{"compound": "Co2 Fe2 Mn1 Sc1", "space_group": "Imm2", "method": "GAM", "density of states within about 0.4 eV of the Fermi energy [states/eV per atom]": 0.678, "spin polarisation near the Fermi level [%]": -54.94, "maximum spin magnetic moment on a single atom [μ_B]": 3.767, "ΔH_mix relative to ScMnFe4 (F-43m) and ScMnCo4 (F-43m) [meV per atom]": -68.98}
{"compound": "Se1 Sr9 Te2", "space_group": "C2/m", "method": "HSE06", "density of states within about 0.4 eV of the Fermi energy [states/eV per atom]": 0.660}
{"compound": "C2 Hf1 Ti2", "space_group": "Immm", "method": "r²SCAN", "density of states within about 0.4 eV of the Fermi energy [states/eV per atom]": 0.475, "Γ-point frequency of the computational cell's topmost phonon branch [cm^-1]": 649.4}
{"compound": "Bi2 La1", "space_group": "Pnma", "method": "PBEsol", "density of states within about 0.4 eV of the Fermi energy [states/eV per atom]": 0.527}
{"compound": "ordered BaEuIn0.5Ga1.5Al2", "space_group": "I4mm", "method": "HSE06", "density of states within about 0.4 eV of the Fermi energy [states/eV per atom]": 0.239, "spin polarisation near the Fermi level [%]": 20.38, "maximum spin magnetic moment on a single atom [μ_B]": 7.000}
{"compound": "Co4 Hf3 V1", "space_group": "Im-3m", "method": "PBEsol+SOC", "density of states within about 0.4 eV of the Fermi energy [states/eV per atom]": 0.912, "maximum spin magnetic moment on a single atom [μ_B]": 1.559, "maximum absolute m_orb over all atomic sites [μ_B]": 0.057}
{"compound": "Ti3CoRh2", "space_group": "P4/mmm", "method": "r²SCAN", "remark": "doubtful: the run may have ended in a false, metastable or unconverged electronic or spin state", "density of states within about 0.4 eV of the Fermi energy [states/eV per atom]": 0.864, "spin polarisation near the Fermi level [%]": 14.22, "maximum spin magnetic moment on a single atom [μ_B]": 1.486}
{"compound": "Ga2AlB3N2Sb4", "space_group": "Cm", "method": "EV93", "density of states within about 0.4 eV of the Fermi energy [states/eV per atom]": 0.196}
{"compound": "Co1 Fe1 Si2 Sn2", "space_group": "C2", "method": "HSE06", "density of states within about 0.4 eV of the Fermi energy [states/eV per atom]": 0.369, "VRH shear modulus G [GPa]": 82.36, "polycrystalline Young's modulus (Hill) [GPa]": 209.8, "Γ-point frequency of the computational cell's topmost phonon branch [cm^-1]": 323.6, "ν_VRH": 0.273, "polycrystalline longitudinal elastic wave velocity vl [km/s]": 5.873}
{"compound": "Mn2Co4Al3In3", "space_group": "I4/mmm", "method": "LDA", "density of states within about 0.4 eV of the Fermi energy [states/eV per atom]": 0.737, "spin polarisation near the Fermi level [%]": -11.82, "maximum spin magnetic moment on a single atom [μ_B]": 2.723}
{"compound": "ordered TiS1.25Te0.75", "space_group": "P3m1", "method": "r²SCAN+rVV10", "density of states within about 0.4 eV of the Fermi energy [states/eV per atom]": 0.464}
{"compound": "L10 MnPd", "space_group": "P4/mmm", "system": "+1% uniaxial strain along [001]", "method": "r²SCAN+SOC", "density of states within about 0.4 eV of the Fermi energy [states/eV per atom]": 0.330, "maximum spin magnetic moment on a single atom [μ_B]": 4.133, "maximum absolute m_orb over all atomic sites [μ_B]": 0.005, "measured": "unstrained MnPd (CuAuI type, P4/mmm): ordered moment 4.4 μB (for Mn, 298 K, neutron diffraction)"}
{"compound": "NbW2Mo9", "space_group": "Immm", "method": "AM05", "density of states within about 0.4 eV of the Fermi energy [states/eV per atom]": 0.584}
{"compound": "Ba2 Ca1 Zn1", "space_group": "Cmm2", "method": "r²SCAN+SOC", "density of states within about 0.4 eV of the Fermi energy [states/eV per atom]": 1.117}
{"compound": "N3 Ru1 W2", "space_group": "R32", "method": "optB88-vdW", "density of states within about 0.4 eV of the Fermi energy [states/eV per atom]": 0.523}
{"compound": "Al3 Co2 Nb1", "space_group": "P4/mmm", "method": "AM05", "density of states within about 0.4 eV of the Fermi energy [states/eV per atom]": 0.536}
{"compound": "Pt6 Si4 Ti1", "space_group": "P-6m2", "method": "r²SCAN", "density of states within about 0.4 eV of the Fermi energy [states/eV per atom]": 0.432}
{"compound": "Sc2SiO2", "space_group": "I4/mmm", "method": "r²SCAN+rVV10", "density of states within about 0.4 eV of the Fermi energy [states/eV per atom]": 0.227}
{"compound": "Se1 Si1 Th1", "space_group": "I4/mmm", "method": "rMS-RPBEl", "density of states within about 0.4 eV of the Fermi energy [states/eV per atom]": 0.193}
{"compound": "ordered CuAl0.75Ga0.25Ge", "space_group": "I4mm", "method": "LAK", "density of states within about 0.4 eV of the Fermi energy [states/eV per atom]": 0.274}
{"compound": "Au2 Cu9 Pd1", "space_group": "P-3m1", "method": "PBEsol", "density of states within about 0.4 eV of the Fermi energy [states/eV per atom]": 0.274, "VRH shear modulus G [GPa]": 64.94, "polycrystalline Young's modulus (Hill) [GPa]": 173.3, "elastic stiffness coefficient c11 [GPa]": 281.9, "elastic stiffness coefficient c12 [GPa]": 131.4, "elastic stiffness coefficient c13 [GPa]": 111.3}
{"compound": "Gd2 In1", "space_group": "P6_3/mmc", "method": "LDA", "density of states within about 0.4 eV of the Fermi energy [states/eV per atom]": 2.800, "spin polarisation near the Fermi level [%]": -53.62, "maximum spin magnetic moment on a single atom [μ_B]": 7.125}
{"compound": "BaMn2Bi2O", "space_group": "P4/mmm", "method": "PBEsol", "density of states within about 0.4 eV of the Fermi energy [states/eV per atom]": 0.536, "VRH shear modulus G [GPa]": 27.49, "polycrystalline Young's modulus (Hill) [GPa]": 71.08, "Γ-point frequency of the computational cell's topmost phonon branch [cm^-1]": 408.0, "maximum spin magnetic moment on a single atom [μ_B]": 3.112, "ν_VRH": 0.293}
{"compound": "Ir1 Nb5", "space_group": "P2/m", "method": "HSE06", "density of states within about 0.4 eV of the Fermi energy [states/eV per atom]": 0.604}
{"compound": "As1 Hf1 Mg1 P1", "space_group": "P2/m", "method": "PBEsol", "density of states within about 0.4 eV of the Fermi energy [states/eV per atom]": 0.194, "VRH shear modulus G [GPa]": 49.07, "polycrystalline Young's modulus (Hill) [GPa]": 124.5, "Γ-point frequency of the computational cell's topmost phonon branch [cm^-1]": 299.9, "ΔH_mix relative to MgHfAs2 (R-3m) and MgHfP2 (R-3m) [meV per atom]": 10.32, "ν_VRH": 0.269}
{"compound": "ordered PbSi0.5Ge1.5", "space_group": "P3m1", "method": "HSE03", "density of states within about 0.4 eV of the Fermi energy [states/eV per atom]": 0.108}
{"compound": "Hf1 In1 Sc2", "space_group": "P4/mmm", "method": "LDA", "density of states within about 0.4 eV of the Fermi energy [states/eV per atom]": 0.943}
{"compound": "ZrAgZn", "space_group": "P-6m2", "method": "r²SCAN+SOC", "density of states within about 0.4 eV of the Fermi energy [states/eV per atom]": 0.523}
{"compound": "SnC", "space_group": "Cm", "method": "LDA", "density of states within about 0.4 eV of the Fermi energy [states/eV per atom]": 0.174}
{"compound": "ordered Sc4ZrZn0.5Hg0.5", "space_group": "I4/mmm", "method": "LDA", "density of states within about 0.4 eV of the Fermi energy [states/eV per atom]": 1.440}
{"compound": "Zr2TaSe4Te2", "space_group": "C2/m", "method": "r²SCAN", "density of states within about 0.4 eV of the Fermi energy [states/eV per atom]": 0.396, "Γ-point frequency of the computational cell's topmost phonon branch [cm^-1]": 247.1}
{"compound": "trigonal barium disilicide", "method": "HSE06", "density of states within about 0.4 eV of the Fermi energy [states/eV per atom]": 0.225}